{"formula": "dissociation of Si3H8* into SiH3SiH2* and SiH3* on the Si-terminated CoSi2(111) slab precovered by CO at 3.6 per nm²", "case": "surface cell area 1.12 nm²", "xc": "r2SCAN+rVV10//rev-vdW-DF2", "remark": "not checked against measurements; an adsorbed state may be short-lived", "reaction energy (each species adsorbed separately) [eV]": -1.21}
{"formula": "adsorbate-free Ru(0001)", "case": "band of the C-O stretch of CO bonded to W (the higher in wavenumber of 2 such; one mode per cell) at the reacting site before the step W(CO)5* → W(CO)4* + CO* (earlier: W(CO)6 dissociates at its bond to CO), cell area 1.0 nm²", "xc": "rev-vdW-DF2", "mean length of the stretching bonds [Å]": 1.152}
{"formula": "the gas-phase protolysis Ta(CH3O)Cl4 + CH3OH → Ta(CH3O)2Cl3 + HCl", "xc": "CCSD(T)//ωB97X-D3(BJ)", "remark": "the same calculation in ωB97M-V missed its lab check on transition metals' reaction enthalpies", "reaction enthalpy at 298 K [kJ/mol]": -30.3}
{"formula": "R-type BN bilayer whose stacking order changes from Ab Bc to Ab Ca as one layer slides over the other", "case": "1 GPa out-of-plane compression, bottom-to-top site notation, anions capitalized", "xc": "optB86b-vdW", "remark": "not checked against measurements", "peak interlayer shear stress [MPa]": 358}
{"formula": "bare Ir(111) substrate", "case": "ordered monolayer of the sulfonic acid C4H10O3S (R-SO3H → RSO3* + ½ H2, R = butyl)", "xc": "optB88-vdW on rev-vdW-DF2 geometries", "remark": "this kind of calculation missed its lab check", "packing density with the lowest energy per molecule (out of 3.93, 4.49 and 5.24) [molecules/nm²]": 3.93}
{"formula": "AlH2(CH3)* on Al/Cu-terminated η2-CuAl(001), Miller indices in the b < c < a setting", "xc": "rev-vdW-DF2", "zero-point energy change on adsorption [eV]": 0.09, "net Bader charge on the adsorbate [e]": -0.54, "work function change on adsorption (one adsorbate per 1.23 nm²) [eV]": 0.06, "highest harmonic wavenumber of the adsorbate [cm-1]": 3018}
{"formula": "single Ag adatom on the Al(110) surface", "xc": "r2SCAN+rVV10", "distance to the nearest Al atom (at the easiest hop's saddle) [Å]": 2.51, "height above the clean surface's outermost atom (at the easiest hop's saddle) [Å]": 1.21, "Bader charge (at the easiest hop's saddle) [e]": -0.92, "magnitude of its Hirshfeld spin moment (at the easiest hop's saddle) [μB]": 0.00}
{"formula": "β-Si3N4(0001) with 6.0 NH2 and 6.0 NH per nm²", "case": "band of the symmetric N-H stretch of NH2 bonded to Si (one mode per cell) at the reacting site before the step N-HfCl3* + N2H4 → N-HfCl2(NHNH2)* + HCl (earlier: HfCl4 binds at N-H and loses Cl as HCl), 1.5 nm² cell", "xc": "r2SCAN+rVV10", "remark": "not checked against measurements", "infrared intensity (per cell, field normal to the surface) [km/mol]": 3.0}
{"formula": "Al(CH2CHCH2)Cl2(ads) → Al(CH2CHCH2)Cl(ads) + Cl(ads) on Al-terminated NiAl(100)", "xc": "optB88-vdW//rev-vdW-DF2", "remark": "the same calculation in rev-vdW-DF2 missed its lab check", "activation barrier from the adsorbed reactant [eV]": 0.01, "energy of the transition state relative to the gas-phase reactant [eV]": -3.31}
{"formula": "β-gallium oxide", "sg": "No. 12", "case": "Au substituting for Ga (AuGa), charge -1, spin 1/2, on the Ga site with 6 O at a mean 2.00 Å, about C1 symmetry, nucleus: Ga with 6 O at 1.94 to 2.10 Å, 3.16 Å from the atom with the most spin", "xc": "PBEsol on HSE06 geometries", "remark": "the isotropic part lacks core polarization", "isotropic ⁶⁹Ga hyperfine coupling a [MHz]": -19.8, "axial ⁶⁹Ga hyperfine coupling b (A∥ = a + 2b) [MHz]": -0.42}
{"formula": "H-terminated Ge(111) (one H per surface Ge atom)", "case": "etch step (*Ge)Ge(OH)3 + H2O(g) → *GeH + Ge(OH)4(g) (H2O breaking the last Ge-Ge back bond; once the site has reacted with 2 H2O), 1.25 nm² surface cell", "xc": "r2SCAN+rVV10", "Ge-O distance at the transition state (a bond that the reaction forms) [Å]": 1.95, "Ge-H distance at the transition state (a bond that the reaction forms) [Å]": 2.91, "O-H distance at the transition state (a bond that the reaction breaks) [Å]": 1.00, "Ge-Ge distance at the transition state (a bond that the reaction breaks) [Å]": 3.22}
{"formula": "GaF3(01-12) at its fivefold site", "case": "ligand transfer F* + SiCl(CH3)3 → Cl* + SiF(CH3)3, which hands Cl to a top Ga atom (originally bonded to 5 F), 2.01 nm² surface cell", "xc": "RPBE//r2SCAN+rVV10", "remark": "not checked against measurements", "energy of the most strongly bound state found (relative to the separated reactants) [eV]": -0.86}